TiSn₂O₄ (P4₂/mbc, no. 135) / r²SCAN0 (remark: without LO-TO splitting) / highest zone-center phonon: 692 cm-1
Zr5Pb3 (P63/mcm), (10-10) surface / r²SCAN / surface energy: 1.37 J/m2
Hf₂O (P3̄1m, no. 162) / r²SCAN / magnetic moment: 0.00 μB/atom
Fe5Ir (Cmmm) / r²SCAN / formation energy: -0.12 eV/atom
NiMnP₂O₇ (C2, no. 5) / Boltzmann equation in r²SCAN+U (remark: without scattering by spins) / ratio of the best direction's lattice thermal conductivity to the worst's at 300 K by the Boltzmann equation in r2SCAN+U: 1.29 / lattice thermal conductivity in its worst direction at 300 K by the Boltzmann equation in r2SCAN+U: 1.96 W/(m K) / mean lattice thermal conductivity in r2SCAN+U at 300 K: 2.15 W/(m K)
Rb₂TeSe₄ (C2/m, no. 12) / G0W0 with spin-orbit coupling / computed band gap: 1.94 eV
KAlMo₂O₈ (potassium aluminium molybdate) (P3̄m1, no. 164) / Meep, on r²SCAN with the gap of HSE06 / efficiency of a flat lens's zone at 532 nm: 20.6 %
MnIrBr₆ (C2, no. 5) / r²SCAN (remark: the magnetic order is undecided) / largest atomic moment: 4.15 μB / magnetisation: 0.21 T / lead of parallel spins over the best other order: 2 meV per magnetic atom
Ba₃Hf₂O₇ (I4/mmm, no. 139), gap: HSE06, wavelength: 589, thickness: 500 / r²SCAN with independent particles and HSE06's gap, where absorption reaches 1 per μm (remark: by direct transitions alone, 0.15 eV above the indirect gap) / photon energy at which absorption reaches 1 per μm: 5.35 eV
Pb₂La₄ICl₂ (P3̄m1, no. 164) / rev-vdW-DF2 / magnetic moment: 0.00 μB/atom
NaCd (Fd-3m) / phonons alone in r²SCAN, at 300 K / mean free path of electrons at 300 K in r2SCAN, with any correction for spin-orbit coupling: 9.1 nm / phonon-limited resistivity at 300 K in r2SCAN, with any correction for spin-orbit coupling: 14.81 μΩ cm
K₃VO₄ (tripotassium vanadate) (P2₁3, no. 198), (110) face / r²SCAN / surface energy: 0.34 J/m2
Li₂Cd₅O₅ (Amm2, no. 38), temperature: 300 / Boltzmann equation in r²SCAN / mean width of the phonons, as a share of their frequency, at 300 K by the Boltzmann equation in r2SCAN: 4.21 % / share of the lattice thermal conductivity that is tunnelling between modes at 300 K by the Boltzmann equation in r2SCAN: 7.01 %
Sm-type terbium metal / optB86b-vdW (remark: 4f levels left out) / computed band gap: 0.00 eV [experiment: Tb (phase not stated): band gap = 0 eV (metallic, no gap)]
ZrSnSe₄ (Imm2, no. 44) / r²SCAN+rVV10 / magnetic moment: 0.00 μB/atom
Zr₃TaC₃N (R3m, no. 160) / r²SCAN / phonon-limited resistivity at 300 K along the best direction in r2SCAN: 24.79 μΩ cm / ratio of the highest to the lowest resistivity by direction in r2SCAN: 1.07 / phonon-limited resistivity at 77 K by Ziman's formula: 2.47 μΩ cm / rise of the phonon-limited resistivity with temperature at 300 K in r2SCAN: 0.453 % per K / Drude lifetime of the electrons at 300 K in r2SCAN: 8.2 fs / plasma energy in r2SCAN: 4.85 eV